{"compound": "gas-phase reaction SiH2Cl2 → SiCl2 + H2", "method": "r2SCAN-D4//PBE0-D3(BJ)", "enthalpy change of the reaction at 298 K [kJ mol⁻¹]": 156.2}
{"compound": "gas-phase reaction of Pt(CH3)2 with CH3CH2I giving the oxidative-addition product Pt(C2H5)(CH3)2I", "method": "r2SCAN-D4//ωB97X-D3(BJ)", "remark": "the same calculation in ωB97M-V missed its lab check on transition metals' reaction enthalpies", "ΔH of reaction at 298 K [kJ mol⁻¹]": -151.8}
{"compound": "the gas-phase reaction Ru(dmpd)2 → Ru(CH3C(CH2)CHC(CH2)CH2)(dmpd) + H", "system": "dmpd: 2,4-dimethylpentadienyl", "method": "optB88-vdW//PBE0-D3(BJ)", "remark": "not checked against measurements", "molar reaction enthalpy at 298 K [kJ mol⁻¹]": 372.2}
{"compound": "gas-phase reaction Ru(C6H6)(tmm) → Ru(tmm) + C6H6", "system": "tmm: trimethylenemethane", "method": "optB88-vdW//PBE0-D3(BJ)", "remark": "not checked against measurements", "molar reaction enthalpy at 298 K [kJ mol⁻¹]": 283.4}
{"compound": "gas-phase protolysis MoO2Br2 + (CH3)2NNH2 → MoO2(CH3N(CH3)NH)Br + HBr", "method": "ωB97M-V//ωB97X-D3(BJ)", "remark": "this method missed its lab check on transition metals' reaction enthalpies", "ΔH of reaction at 298 K [kJ mol⁻¹]": -4.9, "Gibbs free energy change for the reaction at 100 °C and 1 bar [kJ mol⁻¹]": 7.3, "Gibbs free energy change for the reaction at 200 °C and 1 bar [kJ mol⁻¹]": 10.6, "Gibbs free energy change for the reaction at 300 °C and 1 bar [kJ mol⁻¹]": 13.6, "Gibbs free energy change for the reaction at 400 °C and 1 bar [kJ mol⁻¹]": 16.6}
{"compound": "gas-phase reaction POF3 → PF2O + F", "method": "ωB97M(2)//PBE0-D3(BJ)", "remark": "not checked against measurements", "molar reaction enthalpy at 298 K [kJ mol⁻¹]": 586.6}
{"compound": "the gas-phase addition MoO2I2 + BH3 → MoH(O)(BH2O)I2", "method": "PW6B95-D3(BJ)//ωB97X-D3(BJ)", "remark": "not checked against measurements", "ΔH of reaction at 298 K [kJ mol⁻¹]": -112.0}
{"compound": "gas-phase reaction SiH3I → SiH2 + HI", "method": "ωB97M(2)//PBE0-D3(BJ)", "enthalpy change of the reaction at 298 K [kJ mol⁻¹]": 303.0}
{"compound": "gas-phase reaction Sn(OtBu)2 → Sn(OH)(OtBu) + Me2C=CH2", "method": "ωB97M-V//PBE0-D3(BJ)", "remark": "not checked against measurements", "enthalpy change of the reaction at 298 K [kJ mol⁻¹]": 57.9, "Gibbs energy change on reaction at 298 K and 1 bar [kJ mol⁻¹]": 2, "Gibbs energy change on reaction at 500 K and 1 bar [kJ mol⁻¹]": -38, "Gibbs energy change on reaction at 700 K and 1 bar [kJ mol⁻¹]": -78}
{"compound": "gas-phase reaction Mo(thd)3 + H2 → MoH(thd)2 + Hthd", "system": "thd: 2,2,6,6-tetramethyl-3,5-heptanedionato", "method": "ωB97M(2)//PBE0-D3(BJ)", "remark": "not checked against measurements", "enthalpy change of the reaction at 298 K [kJ mol⁻¹]": 214.4}
{"compound": "gas-phase reaction SiH3(NMe2) + NH3 → SiH2(NH2)(NMe2) + H2", "method": "CCSD(T)//PBE0-D3(BJ)", "enthalpy change of the reaction at 298 K [kJ mol⁻¹]": -54.8}
{"compound": "the gas-phase reaction Rh(acac)(chd) + NH3 → Rh(NH2)(chd) + Hacac", "system": "acac: acetylacetonato, chd: 1,3-cyclohexadiene", "method": "ωB97M-V//PBE0-D3(BJ)", "remark": "not checked against measurements", "enthalpy change of the reaction at 298 K [kJ mol⁻¹]": 140.8, "Gibbs energy change on reaction at 298 K and 1 bar [kJ mol⁻¹]": 125, "Gibbs energy change on reaction at 500 K and 1 bar [kJ mol⁻¹]": 113, "Gibbs energy change on reaction at 700 K and 1 bar [kJ mol⁻¹]": 101}
{"compound": "the gas-phase reaction HfCl4 + Si(OH)2(OSiH3)2 → Hf(OSi(OH)(OSiH3)2)Cl3 + HCl", "system": "second reactant: a molecular model of a geminal silanol; surface modeled: silica", "method": "PW6B95-D3(BJ)//ωB97X-D3(BJ)", "remark": "not checked against measurements; the new group bends back onto the metal, which a surface may not allow", "ΔH of reaction at 298 K [kJ mol⁻¹]": -19.2}
{"compound": "gas-phase reaction WO2I2 → WOI2 + O", "method": "optB88-vdW//PBE0-D3(BJ)", "remark": "not checked against measurements", "molar reaction enthalpy at 298 K [kJ mol⁻¹]": 727.9}
{"compound": "gas-phase reaction BiH2(NHMe) → BiH3 + HN=CH2", "method": "ωB97M(2)//PBE0-D3(BJ)", "remark": "not checked against measurements", "enthalpy change of the reaction at 298 K [kJ mol⁻¹]": 79.2}
{"compound": "gas-phase reaction Ru(cymene)(chd) → Ru(chd) + cymene", "system": "chd: 1,3-cyclohexadiene, cymene: p-cymene", "method": "ωB97M-V//PBE0-D3(BJ)", "remark": "not checked against measurements; unsure, as CCSD(T) disagrees", "molar reaction enthalpy at 298 K [kJ mol⁻¹]": 315.2}